Calculated properties

Within MS-B86bl, AlB2-type VB2 is found to have an electronic density of states near the Fermi level (within about 0.4 eV) of 0.378 states/eV per atom.
Within HSE, LaAu4ZnAl2 [R-3m] is found to have an electronic density of states near the Fermi level (within about 0.4 eV) of 0.336 states/eV per atom.
Pt_{Ni} (site 2 of 3) in CaHf2Ni9 [C2/m] (1 out of 27) was studied in AM05, where its electronic density of states near the Fermi level (within about 0.4 eV) equals 1.087 states/eV per atom and its max. atomic spin moment m_s equals 0.001 μB.
Y6PtIn2 [P-62m] was studied in LDA, where its electronic density of states near the Fermi level (within about 0.4 eV) equals 1.385 states/eV per atom.
Within GGA-PBEsol, Zn substituting for Ge in Mn2PtGe [P4/mmm] (1 in 8) is found to have an electronic density of states near the Fermi level (within about 0.4 eV) of 0.710 states/eV per atom, a spin polarization near the Fermi level of -13.18 % and a max. atomic spin moment m_s of 2.560 μB.
TcPtO4 [P21/c] was studied in vdW-DF3-opt1, where its electronic density of states near the Fermi level (within about 0.4 eV) equals 0.527 states/eV per atom.
Within r²SCAN+rVV10, B_{C} in Ti2VCN2 [I4mm] (1 out of 5) is found to have an electronic density of states near the Fermi level (within about 0.4 eV) of 0.458 states/eV per atom.
Within HISS, Sc5Sb4Se [I4/m] is found to have an electronic density of states near the Fermi level (within about 0.4 eV) of 0.231 states/eV per atom.
Within GGA-PBEsol, Ge_{In} (next to 3 As, 2 In and 1 Sb) in In3AsSb2 [P1] (1 out of 18) is found to have an electronic density of states near the Fermi level (within about 0.4 eV) of 0.368 states/eV per atom.
A neutral Mg-on-La antisite in MgLaPd [P-62m] (27-atom cell) was studied in TM, where its electronic density of states near the Fermi level (within about 0.4 eV) equals 0.730 states/eV per atom.
Cr8Rh [I4/mmm] was studied in r²SCAN, where its electronic density of states near the Fermi level (within about 0.4 eV) equals 0.935 states/eV per atom.
1T-NbSe2 was studied in vdW-DF, where its electronic density of states near the Fermi level (within about 0.4 eV) equals 0.560 states/eV per atom.